Computed values

## gallium mononitride, nearest-neighbor Mg_Ga–Fᵢ pair, charge -1, spin 1/2, about Cs symmetry, nucleus: Ga with 4 N at 1.94 to 1.95 Å, 4.15 Å from the atom with the most spin, mean of 2 alike
DD-PBE0 on HSE06 geometries results
remark: the isotropic part lacks core polarization
⁶⁹Ga isotropic hyperfine coupling: -2.67 MHz
b(⁶⁹Ga) (axial hf term, A∥ = a + 2b): 1.75 MHz